Calculated properties

Formula & Space group & Theory & Result \\
\hline
Rb2MnHf2Se6 & C2/m, #12 & r²SCAN+rVV10 shifted to the HSE06 gap & refractive index at long wavelengths 2.49; electronic permittivity 6.22; refractive index at 589 nm 2.84; birefringence at long wavelengths 0.291; birefringence at 589 nm 0.572; onset of direct absorption at 1 per μm 2.25 eV \\
CsRh(HF2)F4 & P-1, #2 & r²SCAN shifted to the HSE06 gap & refractive index at long wavelengths 1.60; electronic permittivity 2.57; refractive index at 589 nm 1.63; birefringence at long wavelengths 0.154; birefringence at 589 nm 0.174; onset of direct absorption at 1 per μm 2.65 eV \\
CsYMgI6 & P312, #149 & r²SCAN shifted to the HSE06 gap+SOC & refractive index at long wavelengths 1.87; electronic permittivity 3.50; refractive index at 589 nm 1.93; birefringence at long wavelengths 0.026; birefringence at 589 nm 0.035; Abbe number 19 \\
MgZn3(CO3)4 & R-3 & r²SCAN shifted to the HSE06 gap & refractive index at long wavelengths 1.73; electronic permittivity 2.99; refractive index at 589 nm 1.75; birefringence at long wavelengths 0.202; birefringence at 589 nm 0.212; Abbe number 64 \\
K3GaF6 & P21/c, #14 & r²SCAN shifted to the HSE06 gap & refractive index at long wavelengths 1.40; electronic permittivity 1.96; refractive index at 589 nm 1.40; birefringence at long wavelengths 0.001; birefringence at 589 nm 0.001; Abbe number 110 \\
Rb5CuSb2 & R-3m, #166 & r²SCAN+rVV10 shifted to the HSE06 gap & refractive index at long wavelengths 2.50; electronic permittivity 6.24; refractive index at 589 nm 3.28; birefringence at long wavelengths 0.357; birefringence at 589 nm 0.910; onset of direct absorption at 1 per μm 2.10 eV \\
AuBrF6 & P21 & r²SCAN+rVV10 shifted to the HSE06 gap & refractive index at long wavelengths 1.75; electronic permittivity 3.06; refractive index at 589 nm 1.79; birefringence at long wavelengths 0.314; birefringence at 589 nm 0.342; Abbe number 27 \\
HgIn4I2Cl2 & C2/m & r²SCAN+rVV10 shifted to the HSE06 gap & refractive index at long wavelengths 3.21; electronic permittivity 10.3; refractive index at 589 nm 3.38; birefringence at long wavelengths 0.832; birefringence at 589 nm 1.105; onset of direct absorption at 1 per μm 0.92 eV \\
C11H18N2Sn & P-1 & r²SCAN+rVV10 shifted to the HSE06 gap & refractive index at long wavelengths 1.78; electronic permittivity 3.15; refractive index at 589 nm 1.83; birefringence at long wavelengths 0.262; birefringence at 589 nm 0.311; Abbe number 20 \\
Ni(NH3)2Br2 & C2/m & r²SCAN+U+rVV10 shifted to the HSE06 gap & refractive index at long wavelengths 1.81; electronic permittivity 3.27; refractive index at 589 nm 1.85; birefringence at long wavelengths 0.118; birefringence at 589 nm 0.136; Abbe number 29 \\
Li2CuSiO4 & I-42m, #121 & r²SCAN shifted to the HSE06 gap & refractive index at long wavelengths 1.74; electronic permittivity 3.03; refractive index at 589 nm 1.79; birefringence at long wavelengths 0.116; birefringence at 589 nm 0.152; Abbe number 18 \\
K4U3O8(AsO4)2 & P21/c & r²SCAN shifted to the HSE06 gap & refractive index at long wavelengths 1.79; electronic permittivity 3.21; refractive index at 589 nm 1.83; birefringence at long wavelengths 0.054; birefringence at 589 nm 0.038; Abbe number 26 \\
Y2BiFeO7 & Imma & r²SCAN+U shifted to the HSE06 gap & refractive index at long wavelengths 2.21; electronic permittivity 4.90; refractive index at 589 nm 2.39; birefringence at long wavelengths 0.182; birefringence at 589 nm 0.220; onset of direct absorption at 1 per μm 2.47 eV \\
Cs2WOCl5 & I4mm & r²SCAN+U+rVV10 shifted to the HSE06 gap & refractive index at long wavelengths 1.86; electronic permittivity 3.45; refractive index at 589 nm 1.91; birefringence at long wavelengths 0.026; birefringence at 589 nm 0.027; Abbe number 19 \\
C9H7NO4 & P21, #4 & r²SCAN+rVV10 shifted to the HSE06 gap & refractive index at long wavelengths 1.89; electronic permittivity 3.57; refractive index at 589 nm 1.99; birefringence at long wavelengths 0.518; birefringence at 589 nm 0.625; Abbe number 9.9 \\
MoO(HSO4)(SO4) & P21/c, #14 & r²SCAN+U+rVV10 shifted to the HSE06 gap & refractive index at long wavelengths 1.83; electronic permittivity 3.34; refractive index at 589 nm 1.87; birefringence at long wavelengths 0.088; birefringence at 589 nm 0.093; Abbe number 25 \\
Na2PmYTe4 & P2/m, #10 & r²SCAN+rVV10 shifted to the HSE06 gap & refractive index at long wavelengths 2.63; electronic permittivity 6.91; refractive index at 589 nm 3.00; birefringence at long wavelengths 0.169; birefringence at 589 nm 0.319; onset of direct absorption at 1 per μm 2.74 eV \\
Li5Cr2V3O10 & P-1, #2 & r²SCAN+U shifted to the HSE06 gap & refractive index at long wavelengths 2.09; electronic permittivity 4.35; refractive index at 589 nm 2.17; birefringence at long wavelengths 0.082; birefringence at 589 nm 0.121; Abbe number 11 \\
Li2Y2PaS6 & C2/m & r²SCAN shifted to the HSE06 gap & refractive index at long wavelengths 2.29; electronic permittivity 5.25; refractive index at 589 nm 2.46; birefringence at long wavelengths 0.179; birefringence at 589 nm 0.389; onset of direct absorption at 1 per μm 1.81 eV \\
TlHgRhF6 & P312, #149 & r²SCAN shifted to the HSE06 gap & refractive index at long wavelengths 1.72; electronic permittivity 2.97; refractive index at 589 nm 1.77; birefringence at long wavelengths 0.082; birefringence at 589 nm 0.102; Abbe number 20 \\
ReAlGe & I4mm, #107 & r²SCAN shifted to the HSE06 gap+SOC & refractive index at long wavelengths 4.28; electronic permittivity 18.3; refractive index at 589 nm 4.68; birefringence at long wavelengths 0.178; birefringence at 589 nm 0.809; onset of direct absorption at 1 per μm 0.91 eV \\
EuB2O4 & Pbcn, #60 & r²SCAN shifted to the HSE06 gap & refractive index at long wavelengths 1.72; electronic permittivity 2.97; refractive index at 589 nm 1.77; birefringence at long wavelengths 0.046; birefringence at 589 nm 0.028; onset of direct absorption at 1 per μm 3.55 eV \\
Rb2Cd(SeO3)2 & R-3m, #166 & r²SCAN shifted to the HSE06 gap & refractive index at long wavelengths 1.77; electronic permittivity 3.14; refractive index at 589 nm 1.80; birefringence at long wavelengths 0.132; birefringence at 589 nm 0.143; Abbe number 41 \\
HoPSeS3 & P-1, #2 & r²SCAN+rVV10 shifted to the HSE06 gap & refractive index at long wavelengths 2.36; electronic permittivity 5.57; refractive index at 589 nm 2.49; birefringence at long wavelengths 0.190; birefringence at 589 nm 0.216; onset of direct absorption at 1 per μm 2.60 eV \\